Within SCAN+rVV10, a neutral Sb monovacancy (VSb) (site 3 of 6) in monoclinic InGa6AsSb6 in No. 8 (42-atom cell, from the pure elements) (remark: doubtful: it includes the strain energy of another functional's geometry) is found to have a formation energy of 1.54 eV.
Within DFT-HSE06, a neutral Co monovacancy (VCo) in cubic HfCoNi4 in No. 216 (24-atom cell) is found to have a mean density of states in a window of roughly ±0.4 eV centred on EF of 0.370 states/eV per atom, a spin polarization around the Fermi energy of -26.26 %, a total spin moment ms of the cell of 10.28 μ_B and a largest on-site spin moment of 1.905 μ_B.
Within MACE-MPA-0 (machine-learned potential), cubic LiSr4Nb3O12 in No. 229 is found to have an incompressibility of 118 GPa.
Within BEEF-vdW, monoclinic Al3Ga3S6TeSe2 in No. 8 is found to have an atomic volume of 24.5 Å3/atom.